Calculated properties

* SnGePb4 (space group P3m1): r²SCAN electronic density of states near the Fermi level (within about 0.4 eV) 0.242 states/eV per atom, modulus of rigidity (Hill average) 11.56 GPa, E_Hill 31.21 GPa, elastic stiffness constant C11 51.04 GPa, elastic stiffness constant C12 23.08 GPa, elastic stiffness constant C13 27.29 GPa
* MgCuZn2Se4 (space group I-42m): r²SCAN electronic density of states near the Fermi level (within about 0.4 eV) 0.570 states/eV per atom
* Ir3Ge (space group I4/mcm): LDA electronic density of states near the Fermi level (within about 0.4 eV) 0.659 states/eV per atom
* fluorite-type LaH₂ (space group Fm3̄m): vdW-DF-C09 electronic density of states near the Fermi level (within about 0.4 eV) 0.298 states/eV per atom
* Co₂AgAl₂ (space group C2/m): LDA electronic density of states near the Fermi level (within about 0.4 eV) 0.860 states/eV per atom, spin polarization P close to the Fermi level -43.10 %, maximum atom-resolved spin moment 1.105 Bohr magnetons
* V₄SnTe₈ (space group F4̄3m): LDA electronic density of states near the Fermi level (within about 0.4 eV) 0.647 states/eV per atom, spin polarization P close to the Fermi level -8.86 %, maximum atom-resolved spin moment 1.009 Bohr magnetons
* La₆Sb₃SeS₂ (space group C2/m): r²SCAN electronic density of states near the Fermi level (within about 0.4 eV) 0.450 states/eV per atom, highest Γ-point phonon frequency of the simulation cell 190.6 cm⁻¹, formation energy referenced to the P4/mmm phases of La₂SbSe and La₂SbS -0.854 meV per atom
* HfInN₂ (space group P4/mmm): r2SCAN+SOC electronic density of states near the Fermi level (within about 0.4 eV) 0.272 states/eV per atom
* NiMnCr₄Se₈ (space group F4̄3m): mBEEF electronic density of states near the Fermi level (within about 0.4 eV) 0.368 states/eV per atom, spin polarization P close to the Fermi level -31.95 %, maximum atom-resolved spin moment 4.326 Bohr magnetons
* Cd₂TaAlB₈ (space group P6/mmm): r²SCAN electronic density of states near the Fermi level (within about 0.4 eV) 0.177 states/eV per atom
* VCr₃ (space group Immm): BEEF-vdW electronic density of states near the Fermi level (within about 0.4 eV) 0.664 states/eV per atom
* Mn₂FePb (space group P4/mmm): mBEEF electronic density of states near the Fermi level (within about 0.4 eV) 0.691 states/eV per atom, spin polarization P close to the Fermi level -46.02 %, maximum atom-resolved spin moment 3.945 Bohr magnetons
* SnGeMo₂O₈ (space group Imm2): GGA-PBEsol (remark: not the ground state) electronic density of states near the Fermi level (within about 0.4 eV) 0.306 states/eV per atom, spin polarization P close to the Fermi level 18.66 %, modulus of rigidity (Hill average) 100.3 GPa, E_Hill 261.6 GPa, highest Γ-point phonon frequency of the simulation cell 718.0 cm⁻¹, maximum atom-resolved spin moment 1.159 Bohr magnetons
* PdTeSe (space group P2₁/c), -0.8% strain applied along the [010] axis: r²SCAN electronic density of states near the Fermi level (within about 0.4 eV) 0.479 states/eV per atom
* Pd3TeS5 (space group Cm): r2SCAN+D3(BJ) electronic density of states near the Fermi level (within about 0.4 eV) 0.307 states/eV per atom, highest Γ-point phonon frequency of the simulation cell 327.5 cm⁻¹
* ZrTi3Te8 (space group R-3m), -1.5% uniaxial strain along [1-100], other dimensions held: OFR2 electronic density of states near the Fermi level (within about 0.4 eV) 0.427 states/eV per atom